Calculated properties

HSE06 on r²SCAN geometries predicts that an O atom (bonded to 3 In and 1 Zn at 1.97 to 2.29 Å) in a-InGaZnO₄ model prepared by cooling at 3 K/ps (pristine, quenched model 4) (remark: such values missed their lab check; a learned potential made the glass) has a nuclear quadrupole coupling constant C_Q of ¹⁷O of -1.62 MHz.